Computed values

Task: estimate the DFT-PBEsol result for the Sc₆SiSe₃S₂ (010) surface (C2/m) (11.2 Å thick layer).
Answer: work function 3.10 eV

Q: What does DFT (r2SCAN) give for the La₃InSn₃ (100) surface (C2/m) (11.4 Å thick layer)?
A: The work function is 3.11 eV.